r2SCAN run on HgMg₄LiSi [P4/mmm], (100) surface finished: surface energy per unit area = 0.80 J m-2
r2SCAN run on titanium dioxide (TiO₂) [P321], (101̄1) surface finished: surface energy per unit area = 1.09 J m-2 [lab value: TiO2 (rutile, P42/mnm): mean surface energy = 2.2 J/m² (surface enthalpy)]